1. hexagonal lanthana, Al_La center, charge +1, spin 1/2, about Cs symmetry, nucleus: La with 7 O at 2.34 to 2.80 Å, 2.8 Å from the atom with the most spin, mean of 2 alike: PBEsol on HSE06 geometries (remark: the isotropic part lacks core polarization) isotropic hyperfine constant a_iso of ¹³⁹La -6.76 MHz, lanthanum-139 axial hyperfine parameter b (with A∥ = a + 2b) -0.64 MHz